Calculated properties

Q: What does r2SCAN+rVV10 give for La6Co2Rh [No. 162]?
A: The spectral reflectance R(λ) at 450 nm is 55 %, the spectral reflectance R(λ) at 550 nm is 53 %, the spectral reflectance R(λ) at 633 nm is 52 % and the spectral reflectance R(λ) at 650 nm is 53 %.

Q: What does r2SCAN+rVV10 give for Ba2Sr5Bi3P2 [No. 139]?
A: The spectral reflectance R(λ) at 450 nm is 37 %, the spectral reflectance R(λ) at 550 nm is 35 %, the spectral reflectance R(λ) at 633 nm is 30 % and the spectral reflectance R(λ) at 650 nm is 29 %.

Task: estimate the DFT-r2SCAN result for Hf3Pd12Al [No. 123].
Answer: spectral reflectance R(λ) at 450 nm 62 %, spectral reflectance R(λ) at 550 nm 62 %, spectral reflectance R(λ) at 633 nm 56 % and spectral reflectance R(λ) at 650 nm 56 %

Q: What does DFT-r2SCAN give for Ti2Ni2In [No. 127]?
A: The spectral reflectance R(λ) at 450 nm is 57 %, the spectral reflectance R(λ) at 550 nm is 56 %, the spectral reflectance R(λ) at 633 nm is 60 % and the spectral reflectance R(λ) at 650 nm is 60 %.